Computed values

Task: estimate the r2SCAN result for a magnesium atom occupying a silicon lattice site neighboring interstitial potassium in alpha-quartz SiO₂ (charge -1).
Answer: Bader charge of O (one atom 1.7 Å from the defect's centre) -1.58 e, Bader charge of O (one atom 1.8 Å from the defect's centre) -1.58 e, Bader charge of O (one atom 1.9 Å from the defect's centre) -1.59 e, Bader charge of Si (one atom 2.9 Å from the defect's centre) 3.21 e, Bader charge of Si (one atom 3.0 Å from the defect's centre) 3.21 e and Bader charge of O (one atom 3.0 Å from the defect's centre) -1.62 e

Task: estimate the r2SCAN result for a tin atom occupying a gallium lattice site neighboring an oxygen interstitial in InGaZnO₄ (P2/m) (Ga and Zn ordered in rows, charge -1).
Answer: Bader charge of O (mean over 2 atoms 3.1 Å from the defect's centre) -1.26 e, Bader charge of Zn (mean over 2 atoms 3.2 Å from the defect's centre) 1.34 e, Bader charge of O (one atom 3.3 Å from the defect's centre) -1.31 e, Bader charge of In (one atom 3.9 Å from the defect's centre) 1.94 e, Bader charge of Ga (one atom 4.0 Å from the defect's centre) 1.92 e and Bader charge of O (one atom 4.4 Å from the defect's centre) -1.31 e

Task: estimate the r2SCAN on r2SCAN+rVV10 geometries result for a surface O atom (bonded to 3 Hf, and to Hf of the adsorbate; 1.3 Å below the adsorbate-free surface's top heavy atom) beside the adsorbed product of the step O-H* + Hf(OiPr)4 → O-Hf(OiPr)3* + iPrOH on surface-hydroxylated m-HfO₂(1̄11) (2.3 OH_t and 2.3 OH_br per nm²) (coverage 0.76 per nm²) (remark: the product may have lower forms).
Answer: Bader charge of O (ground state) -1.36 e and Bader charge of O (with the core hole, counting its charge) -0.83 e

Task: estimate the r2SCAN result for a chlorine atom occupying an oxygen lattice site neighboring an oxygen interstitial in monoclinic ZrO₂ (charge +1, on the O site with 3 Zr at 2.05 to 2.16 Å, atom: O with 1 O at 1.49 Å and 2 Zr at 2.14 to 2.26 Å, part of the defect).
Answer: Bader charge of O (ground state) -0.71 e

Task: estimate the r2SCAN result for C on Al's site next to F on O's site in alpha-Al2O3 (R-3c) (charge 0).
Answer: Bader charge of O (one atom 1.5 Å from the defect's centre) -1.40 e, Bader charge of O (one atom 1.6 Å from the defect's centre) -1.41 e, Bader charge of O (one atom 2.2 Å from the defect's centre) -1.40 e, Bader charge of Al (one atom 2.3 Å from the defect's centre) 2.52 e, Bader charge of O (one atom 2.3 Å from the defect's centre) -1.64 e and Bader charge of O (one atom 2.4 Å from the defect's centre) -1.64 e

Task: estimate the r2SCAN on r2SCAN+rVV10 geometries result for an O atom (in ClMoO2; bonded to Mo) of the adsorbed product of the step MoO2Cl2 → MoO2Cl* + Cl* on pristine AlN(101̄0) (coverage 1.08 per nm²) (remark: the product may have lower forms).
Answer: Bader charge of O (ground state) -0.76 e, Bader charge of O (with the core hole, counting its charge) -0.51 e and adsorbate's gain of Bader electrons with the core hole (which overstates the charge transfer) 0.37

Q: What does r2SCAN give for Ga on Hf's site in HfZrO4 (Pc) (polar orthorhombic phase, Hf and Zr in alternate (001) planes, charge -1)?
A: The Bader charge of O (one atom 1.9 Å from the defect's centre) is -1.32 e, the Bader charge of O (mean over 2 atoms 2.0 Å from the defect's centre) is -1.31 e, the Bader charge of O (mean over 2 atoms 2.1 Å from the defect's centre) is -1.33 e, the Bader charge of O (one atom 2.3 Å from the defect's centre) is -1.32 e, the Bader charge of O (one atom 2.7 Å from the defect's centre) is -1.29 e and the Bader charge of O (one atom 3.2 Å from the defect's centre) is -1.32 e.

Q: What does r2SCAN on r2SCAN+rVV10 geometries give for a surface O atom (bonded to H and Ge, and to Si of the adsorbate; donating an H bond to Cl; level with the adsorbate-free surface's top heavy atom) beside reacted SiMe3Cl (split into C3H9Si (on O) and Cl (with no bond to the surface)) on Ge(100)-(2×1), with one OH and one H on each dimer, and every OH on the same side of the row (coverage 0.78 per nm²) (remark: other products may be lower)?
A: The Bader charge of O (ground state) is -1.45 e and the Bader charge of O (with the core hole, counting its charge) is -0.89 e.

Q: What does r2SCAN give for a nitrogen atom occupying an oxygen lattice site neighboring an oxygen vacancy defect in monoclinic Ga₂O₃ (charge +1, on the Ga site with 4 O at 1.84 to 1.87 Å, the O site with 4 Ga at 1.87 to 2.08 Å and the O site with 4 Ga at 1.87 to 2.08 Å)?
A: The Bader charge of O (one atom 2.7 Å from the defect's centre) is -1.29 e, the Bader charge of O (mean over 2 atoms 2.9 Å from the defect's centre) is -1.29 e, the Bader charge of Ga (one atom 3.1 Å from the defect's centre) is 1.95 e, the Bader charge of O (mean over 2 atoms 3.3 Å from the defect's centre) is -1.29 e, the Bader charge of Ga (one atom 3.5 Å from the defect's centre) is 1.95 e and the Bader charge of O (one atom 4.1 Å from the defect's centre) is -1.31 e.

Task: estimate the r2SCAN on r2SCAN+rVV10 geometries result for a surface O atom (bonded to 4 Zn; 1.0 Å below the surface's top heavy atom; one of 8 alike) of adsorbate-free wurtzite-type ZnO(101̄0).
Answer: Bader charge of O (ground state) -1.25 e and Bader charge of O (with the core hole, counting its charge) -0.80 e

Q: What does r2SCAN give for Si on In's site next to interstitial H in bixbyite In2O3 (Ia-3) (charge +2, on the In site with 6 O at 2.13 to 2.23 Å)?
A: The Bader charge of O (one atom 3.5 Å from the defect's centre) is -1.26 e, the Bader charge of O (one atom 3.6 Å from the defect's centre, the lower in value of 2 sorts there) is -1.49 e, the Bader charge of O (one atom 3.6 Å from the defect's centre, the higher in value of 2 sorts there) is -1.28 e, the Bader charge of O (mean over 2 atoms 3.7 Å from the defect's centre) is -1.27 e, the Bader charge of In (one atom 4.0 Å from the defect's centre) is 1.92 e and the Bader charge of In (one atom 4.4 Å from the defect's centre) is 1.94 e.

Q: What does r2SCAN on r2SCAN+rVV10 geometries give for an O atom (bonded to C, and to Mo of the surface) of intact adsorbed W(CO)6 on bare (110)-oriented molybdenum surface (coverage 0.89 per nm²) (remark: partly dissociated, with a bond stretched by over 18%)?
A: The Bader charge of O (ground state) is -1.18 e, the Bader charge of O (with the core hole, counting its charge) is -0.78 e and the adsorbate's gain of Bader electrons with the core hole (which overstates the charge transfer) is 0.86.

Task: estimate the r2SCAN on r2SCAN+rVV10 geometries result for an O atom (bonded to C, and to Si of the surface) of intact adsorbed acetylacetone (enol) on p(2×2) asymmetric-dimer reconstruction of clean Si(100) (coverage 0.85 per nm²) (remark: at best metastable, as a reacted form is lower).
Answer: Bader charge of O (ground state) -1.40 e, Bader charge of O (with the core hole, counting its charge) -0.83 e and adsorbate's gain of Bader electrons with the core hole (which overstates the charge transfer) 0.24

Task: estimate the r2SCAN on r2SCAN+rVV10 geometries result for an O atom (in Cl3OW; bonded to W, and to Ir of the surface) of reacted WOCl4 (split into Cl3OW (on Ir) and Cl (on Ir)) on bare (111)-oriented iridium surface (coverage 0.98 per nm²) (remark: other products may be lower).
Answer: Bader charge of O (ground state) -0.85 e, Bader charge of O (with the core hole, counting its charge) -0.63 e and adsorbate's gain of Bader electrons with the core hole (which overstates the charge transfer) 0.88

Task: estimate the r2SCAN on r2SCAN+rVV10 geometries result for an O atom (in C6H15O3Si; bonded to C and Si; accepting an H bond from N; one of 3 alike) of the adsorbed product of the step N-H* + Si(OEt)4 → N-Si(OEt)3* + EtOH on β-Si₃N₄(0001) surface with 6.0 NH₂ and 6.0 NH groups per nm² (coverage 0.67 per nm²) (remark: the product may have lower forms).
Answer: Bader charge of O (ground state) -1.39 e, Bader charge of O (with the core hole, counting its charge) -0.79 e and adsorbate's gain of Bader electrons with the core hole (which overstates the charge transfer) 0.11

Task: estimate the r2SCAN on r2SCAN+rVV10 geometries result for an O atom (bonded to C and Si, and to Ru of the surface) of intact adsorbed SiMe3(OEt) on bare (0001)-oriented ruthenium surface (coverage 0.99 per nm²) (remark: at best metastable, as a reacted form is lower).
Answer: Bader charge of O (ground state) -1.36 e, Bader charge of O (with the core hole, counting its charge) -0.82 e and adsorbate's gain of Bader electrons with the core hole (which overstates the charge transfer) 0.37

Q: What does r2SCAN on r2SCAN+rVV10 geometries give for an O atom (in OH; bonded to H, and to Ti of the surface; accepting an H bond from O) of reacted H2O2 (split into OH (on Ti) and OH (on Si and Ti)) on clean (001) face of TiSi₂ in the C54 structure (coverage 0.64 per nm²) (remark: the thin slab distorts; the surface is metastable, as it has a lower form; other products may be lower)?
A: The Bader charge of O (ground state) is -1.33 e, the Bader charge of O (with the core hole, counting its charge) is -0.85 e and the adsorbate's gain of Bader electrons with the core hole (which overstates the charge transfer) is 0.38.